First-principles data

MgO [Fm3̄m], scandium–vacancy complex (ScMg–VMg), charge +1, spin 1, about C2v symmetry, nucleus: Mg with 6 O at 2.06 to 2.12 Å, 2.12 Å from the atom with the most spin | r2SCAN on HSE06 geometries (remark: HSE06, which gave the structure, may spread the hole too far) | e²qQ/h for ²⁵Mg -1.25 MHz | local spin population from Voronoi analysis -0.009 electrons
clean (100)-oriented TiN surface, C atom (in C2H5; bonded to 2 H and C, and to Ti of the surface) of the adsorbed product of the step AlEt3 → AlEt2* + Et*, coverage 0.86 per nm² | r2SCAN on r2SCAN+rVV10 geometries (remark: the product may have lower forms) | ground-state partial charge on C from Bader analysis -0.31 e | q_Bader(C) with the core hole (hole charge included) -1.12 e | adsorbate Bader electron gain in the core-hole state (overstates charge transfer) 0.56
isolated F atom on unsupported graphene with a DV defect, where it lands | r2SCAN+rVV10 | out-of-plane distance from the sheet's midplane 1.64 Å | Bader charge on F -0.62 e | atomic magnetic moment of F, integrated over the PAW sphere 0.00 μB | shortest distance between the guest F and the C atoms of the sheet 1.43 Å | maximum displacement of the membrane atoms 0.39 Å
indium zinc oxide (amorphous, 1 In per 3 Zn), H atom (neighbours Zn at 1.84 Å (which has 3 O), In at 1.87 Å (4 O), Zn at 2.20 Å (4 O); nearest O at 2.56 and 2.62 Å) at an O vacancy holding one H (charge +1; as H on metal; the missing O was bonded to 1 In and 3 Zn; nearest metals In at 1.8 Å, Zn at 2.1 Å, Zn at 2.2 Å, Zn at 2.2 Å and In at 3.3 Å) | HSE06 on r2SCAN geometries (remark: such values missed their lab check, which had only other elements; a learned potential made the glass) | ²H quadrupole coupling constant C_Q 0.041 MHz | electric-field-gradient (EFG) asymmetry η 0.73
amorphous SiO₂ slab bearing 4.1 OH per square nanometer of surface, loss peak (mostly the O-H stretch of hydrogen-bonded OH bonded to Si) in the infrared difference spectrum (after less before, reacting groups only, field normal to the surface, 20 cm-1 line width) of the step O-H* + (O)2Hf(NEtMe)2* → (O)3Hf(NEtMe)* + HNEtMe (earlier: Hf(NEtMe)4 binds at O-H and loses NEtMe as HNEtMe, then the grafted group loses NEtMe as HNEtMe to another O-H), 1.5 nm² cell | r2SCAN+rVV10 (remark: such values missed their lab check in r2SCAN+rVV10; one small patch, and a learned potential made the glass; the product may have lower forms) | harmonic vibrational wavenumber ν̃ 3602 cm-1
Mo₃Si [Pm3̄n], indium-for-molybdenum substitution (InMo) | PBEsol on r2SCAN geometries (remark: not checked against measurements) | solution energy of In relative to bulk In and bulk Mo 3.27 eV
gas-phase reaction CoCp(cod) → CoCp + cod, cod: 1,5-cyclooctadiene | a collision-limit estimate on CCSD(T)//PBE0-D3(BJ) (remark: not checked against measurements; the program warned about an electronic state) | upper bound on log10(k∞/s⁻¹) at 200 °C -15.4 | upper bound on log10(k∞/s⁻¹) at 300 °C -9.2 | upper bound on log10(k∞/s⁻¹) at 400 °C -4.8
MgSiO₃ (amorphous), reaction Si-O + H2 → Si-H + H-O of one molecule with one Si-O bond, at one 1.73 Å bond picked as typical, with the attacked Si bonded to 4 O, and the leaving O to 2 Si and 1 Mg at angles of 94° and 158° to the bond | rev-vdW-DF2 on r2SCAN+rVV10 geometries (remark: not checked against measurements; a learned potential made the glass; the search is unsure in glasses with a metal) | ΔE(free molecule + empty glass → pre-reaction complex) 1.16 eV
theta-Al₂O₃, hydrogen interstitial (Hᵢ), net spin 1 μB at charge 0 and 0 μB at charge -1 | HSE06 hybrid DFT (remark: one charge is never the lowest (negative U); from an extrapolated curve; such barriers missed their lab check, and real ones can be far lower) | E_b,n (classical, CC diagram, q = 0 before capture) 0.02 eV
wurtzite GaN [P63mc], Ca on Ga's site next to Mn on Ga's site, charge +1, spin 1, about Cs symmetry, nucleus: Ga with 4 N at 1.93 to 2.07 Å, 3.17 Å from the atom with the most spin | r2SCAN on HSE06 geometries (remark: the isotropic part lacks core polarization; in a test radical the isotropic part was over 25% off the all-electron value) | A_iso(⁶⁹Ga) 26.6 MHz | anisotropic part (A∥ − a_iso)/2 of the ⁶⁹Ga hyperfine interaction 1.76 MHz
gaseous La(vinyl)3, name: trivinyllanthanum | binary-encounter-Bethe (BEB) theory on Hartree-Fock orbitals with an ωB97M-V threshold (remark: not checked against measurements) | electron-impact total ionization cross section (TICS) at 10 eV 0.405 Å² | electron-impact total ionization cross section (TICS) at 12 eV 2.19 Å² | electron-impact total ionization cross section (TICS) at 15 eV 4.80 Å² | electron-impact total ionization cross section (TICS) at 20 eV 9.06 Å² | electron-impact total ionization cross section (TICS) at 30 eV 14.9 Å² | electron-impact total ionization cross section (TICS) at 50 eV 19.7 Å²
(100) silicon substrate, originally bare with buckled dimers in a p(2×2) pattern, that has taken up 5.1 × 10¹⁴ H atoms cm⁻², recoil ejection of H from the surface, kick along the outward normal to the H atom, which has 1 H-Si bond to the surface and is outermost, 1.18 nm² cell at 0 K, one trajectory after a recoil of 3.707 eV | r2SCAN molecular dynamics | kinetic energy of the hydrogen atom's motion normal to the surface at 2.13 fs into the trajectory 2.61 eV | kinetic energy of the hydrogen atom's motion normal to the surface at 4.93 fs into the trajectory 1.20 eV | kinetic energy of the hydrogen atom's motion normal to the surface at 9.1 fs into the trajectory 0.53 eV | kinetic energy of the hydrogen atom's motion normal to the surface at 15.05 fs into the trajectory 0.26 eV
amorphous In-Ga-Zn oxide (In:Ga:Zn = 3:2:1), Zn atom (bonded to 5 O; 3.63 Å from the defect) at interstitial H (charge -1; as a hydroxyl; nearest metals Ga at 2.5 Å, Ga at 2.6 Å, Ga at 2.6 Å, In at 2.8 Å and In at 2.8 Å) | HSE06 on r2SCAN geometries (remark: such values missed their lab check; a learned potential made the glass; it may ionize in a larger cell; metals trap two of the electrons, and in HSE06 such forms are almost never as stable as charge +1; includes a lasting rearrangement of the glass) | ⁶⁷Zn quadrupolar coupling constant C_Q -11.8 MHz
amorphous In-Ga oxide (In:Ga = 1:2), O atom (bonded to 3 In and 1 Ga at 1.89 to 2.23 Å), defect-free, quenched sample 6 | LAK on r2SCAN geometries (remark: such values missed their lab check; a learned potential made the glass) | C_Q(¹⁷O) 1.23 MHz
single Ti atom on suspended single-layer 1H-MoTe₂ with one V_Te in the top face, where it lands from above | r2SCAN+rVV10 (remark: this method missed its lab check) | vertical displacement from the sheet midplane, upward positive 1.78 Å
pristine Ru(0001), band of the rock of CH3 bonded to three Ru (the higher in wavenumber of 2 such; one mode per cell) at the reacting site after the step GaMe3 → GaMe2* + Me*, 1.0 nm² cell | rev-vdW-DF2 (remark: such values missed their lab check in r2SCAN+rVV10; the product may have lower forms) | harmonic vibrational wavenumber ν̃ 459 cm-1
splitting of surface-bound (CH₃)₃CNH₂ into surface-bound CH₃C(CH₂)(CH₃)NH₂ and H on the iridium (111) surface already carrying 1.9 ethylcyclopentadienyl ligands per square nanometer, 1.61 nm² cell | optB88-vdW//rev-vdW-DF2 (remark: the same calculation in rev-vdW-DF2 missed its lab check on clean surfaces' barriers; the clean surface's cell may differ in width) | change in transition-state energy from the clean surface, with both energies relative to the gas 0.45 eV
orthorhombic antipolar ZrO₂ (space group No. 61, Pbca) containing calcium on 6.25% and tungsten on 6.25% of its cation sites, stress-free, one quasi-random Zr28Ca2W2O64 cell | HSE06 on r2SCAN+rVV10 geometries (remark: not checked against measurements) | energy above the polar orthorhombic phase (Pca2_1) -5.3 meV per formula unit
gas-phase dissociative ionization e⁻ + Y(NMe2)3 → Y(NMe2)2⁺ + NMe2 + 2 e⁻ | B2GP-PLYP-D3(BJ)//ωB97X-D3(BJ) (remark: not checked against measurements) | thermodynamic threshold (T = 0 K) 8.71 eV
one Zr atom on free-standing monolayer 1T-HfS2 with one S vacancy in the upper face | RPBE on r2SCAN+rVV10 geometries (remark: not checked against measurements; may not be converged; from below, a trap on the path costs more to leave) | out-of-plane diffusion barrier across the sheet from the top side, from the landing site 1.89 eV | ΔE‡ for upward passage through the sheet, relative to the landing site on the lower face 2.26 eV
amorphous Ga-Zn oxide (Ga:Zn = 5:1), H atom (neighbours Ga at 1.69 Å (which has 3 O), Ga at 1.78 Å (4 O), Ga at 2.10 Å (3 O); nearest O at 2.46 and 2.48 Å) at an O vacancy holding one H (charge 0; as H on metal; the missing O was bonded to 3 Ga; nearest metals Ga at 1.6 Å, Ga at 1.7 Å, Ga at 2.3 Å, Ga at 3.3 Å and Ga at 3.4 Å) | LAK on r2SCAN geometries (remark: not checked against measurements; a learned potential made the glass; this form is never the stable one in HSE06) | ¹H a_iso 265 MHz | smallest-magnitude principal value of the ¹H hyperfine tensor 255 MHz | intermediate-magnitude principal value of the ¹H hyperfine tensor 256 MHz | principal value of A(¹H) with the largest magnitude 284 MHz
polar orthorhombic (Pca21) Hf0.5Zr0.5O2 with Ga on 6.25% of the cation sites and P on 6.25% of the cation sites, stress-free, one quasi-random Hf14Zr14Ga2P2O64 cell | r2SCAN+rVV10 (remark: not checked against measurements) | orientationally averaged ε_∞ 4.70
m-HfO₂(001) on a-SiO₂, O vacancy (charge +2; 6.2 Å into the amorphous SiO2 from the interface; nearest its centre are O at 2.1 Å, O at 2.1 Å and O at 2.2 Å) in a stack | PBEsol on HSE06 geometries (remark: atoms' shifts narrowly missed their lab check; one small model of the interface; includes a wider rearrangement of the stack; not converged with the cell's size) | initial-state Si 2p BE with the defect minus that without it, for one atom 3.8 Å from the defect center 0.28 eV | defect-induced ΔE_B(O 1s) (initial state, one atom 3.8 Å from the defect center, lower of 2 distinct values there) -0.19 eV | change in O 1s binding energy on introducing the defect (initial-state model, single atom, higher in value of 2 kinds of site 3.8 Å from the defect centre) 0.14 eV | initial-state O 1s BE with the defect minus that without it, for one atom 3.9 Å from the defect center 0.48 eV | initial-state Si 2p BE with the defect minus that without it, for one atom 3.9 Å from the defect center 1.59 eV
4H-SiC(0001), with one OH on each top Si atom, band of the O-H stretch of hydrogen-bonded OH bonded to Si (9 modes per cell) at the reacting site before the step O-H* + MoO2Cl2 → O-MoO2Cl* + HCl, 1.0 nm² cell | r2SCAN+rVV10 (remark: an idealized termination; rough for a hydrogen-bonded group) | anharmonic wavenumber estimated from a Morse potential 3443 cm-1